DFT results

crystal  symmetry  system  theory  remark  result
2H-tungsten disulfide  P6_3/mmc  N atom occupying a S lattice site adjacent to a H interstitial defect (N_S–H_i), 2H polytype, at the measured lattice, charge 0, C3v symmetry, local vibrational mode: the 4th highest of 4, 2-fold degenerate  r²SCAN  -  harmonic frequency shift on replacing the defect's hydrogen with deuterium -42.5 cm⁻¹; ratio of harmonic wavenumbers before and after replacing the H atom in the defect with deuterium 1.084; Δω_harm (¹⁴N → ¹⁵N at the defect N) -15.7 cm⁻¹
reaction HfCp2(NH)Cl* → HfCp2NCl* + H* on Hf/N-terminated HfN(100)  -  -  RPBE//rev-vdW-DF2  this method puts whole depositions too far uphill  ΔE of reaction with adsorbates at infinite separation -0.79 eV
bare Nb(110)  -  surface Nb atom (bonded to 10 Nb, and to Mo and 2 Cl of the adsorbate; level with the adsorbate-free surface's top heavy atom; one of 4 alike) beside the adsorbed product of the step MoCl5 → MoCl4* + Cl*, coverage 0.81 per nm²  r2SCAN ΔSCF on r2SCAN+rVV10 geometries  its lab check passed, but had no case like this; the product may have lower forms  BE(Nb 3d5/2) relative to the Fermi edge with single-line experimental calibration 202.79 eV; Nb 3d5/2 BE shift from the substrate signal 0.52 eV; initial-state part of BE(Nb 3d5/2) − BE(substrate Nb 3d5/2) 0.49 eV; final-state term of ΔEB(Nb 3d5/2) relative to the substrate peak 0.03 eV
Ge (Fd-3m) with Be on 1.56% of the Ge sites (6.8×10²⁰ cm⁻³)  -  periodic array of neutral dopants, at the undoped r2SCAN lattice, conduction band edge taken at L  r²SCAN  the same calculation in HSE06 missed its lab check  SOC-induced change in optical effective mass (undoped host, rigid bands, same hole concentration) 9 %
Sc,V-codoped polar orthorhombic ZrO2 (Pca2₁) with 9.38% Sc and 9.38% V on the cation sites  -  zero stress, one Zr26Sc3V3O64 special quasirandom structure (SQS)  HSE06 on r2SCAN+rVV10 geometries  not checked against measurements  calculated band-gap energy (counting any defect levels) 3.18 eV
near-interface V_O for SiO2 on the polar c-plane faces of 4H-SiC  -  3.5 Å into the amorphous SiO2 from interface 1, the Si face, (0001), of 4H-SiC against SiO2, total charge 0, reaction: Si-Si + NH3 → Si-NH2 + H-Si  r2SCAN+rVV10  one path at one site in one model; the bonds that change differ from those named; not checked against measurements  reaction energy, ΔE -0.40 eV
MoOCl4 adsorbed on the Cl-precovered (6.5 nm⁻²), Si-terminated (112) surface of tetragonal MoSi2  -  in-plane cell area 1.24 nm²  rev-vdW-DF2  the surface itself rearranges; the layer rearranges into a higher form than its reference, and a lower one may exist; an adsorbed state may be short-lived; may include a further rebuilding of the surface  closest Cl(ads)–Si(surf) contact 2.19 Å; max. Mo-Cl bond length (adsorbate) 2.72 Å; r(Mo–O) within the adsorbate 1.69 Å
amorphous Al2O3 with 7.2 F per nm²  -  C atom (bonded to 3 H and Pt; one of 3 alike) of intact adsorbed Pt(MeCp)Me3, coverage 0.90 per nm²  r2SCAN ΔSCF on r2SCAN+rVV10 geometries  not checked against measurements; one small patch, and a learned potential made the glass; the surface is metastable, as it has a lower form  core-level C 1s binding-energy shift (relative to C bonded to 3 H and Pt in gaseous Pt(MeCp)Me3) 0.75 eV; initial-state part of the C 1s shift (relative to C bonded to 3 H and Pt in gaseous Pt(MeCp)Me3) 1.44 eV; final-state (screening) part of the C 1s shift (relative to C bonded to 3 H and Pt in gaseous Pt(MeCp)Me3) -0.69 eV
cubic gallium arsenide  -  W atom occupying a Ga lattice site (WGa), charge +1, spin 1, about Td symmetry, nucleus: As with 1 W at 2.46 Å and 3 Ga at 2.49 Å, 2.46 Å from the atom with the most spin, mean of 4 alike  DD-PBE0 on HSE06 geometries  the isotropic part lacks core polarization  isotropic part of the ⁷⁵As hyperfine interaction -32.3 MHz; axial component T of the As-75 hyperfine tensor (A∥ = a_iso + 2T) -4.56 MHz
β-Si3N4(10-10) with 4.5 NH2/nm² and 4.5 NH/nm²  -  band of the symmetric N-H stretch of hydrogen-bonded NH2 bonded to Si (one mode per cell) at the reacting site after the step N-H* + SiMe3(NMe2) → N-SiMe3* + HNMe2, in-plane cell area of 1.3 nm²  GGA-PBEsol  the product may have lower forms  ⟨d⟩ of the stretching bonds 1.032 Å
reaction Rh(EtCp)(cod)* → Rh(cyclo[CCH2CH2CHCHCH2CH2CH])(EtCp)* + H* on Rh(211) precovered with 7.9 NH per nm²  -  1.78 nm² cell, cod: 1,5-cyclooctadiene  harmonic transition-state theory on RPBE//rev-vdW-DF2  may be too fast, as any rise to the separated fragments isn't counted; the reactant is unbound in this method, so this means little  log10 k_fwd (s⁻¹) at 200 °C 2.8; log10 k_fwd (s⁻¹) at 300 °C 4.6; log10 k_fwd (s⁻¹) at 400 °C 5.8
a shorted capacitor of polar (Pca21) Hf0.5Zr0.5O2 (111) between Pt(111) electrodes  -  6 cation planes thick, ordered alloy, fcc Pt strained to fit the film, abrupt single-domain model, polarization counted from cubic fluorite, with 1/2 N added for each outermost cation at its top interface, polarized away from the top interface, planes counted from the interface that the polarization points away from  r2SCAN+rVV10  not checked against measurements; an electrode reconstructed  LDOS at EF (cation plane 1) 0.012 per eV per cation; LDOS at EF (cation plane 2) 0.00077 per eV per cation; LDOS at EF (cation plane 3) 4.9e-05 per eV per cation; LDOS at EF (cation plane 4) 0.00012 per eV per cation; LDOS at EF (cation plane 5) 0.0023 per eV per cation; LDOS at EF (cation plane 6) 0.031 per eV per cation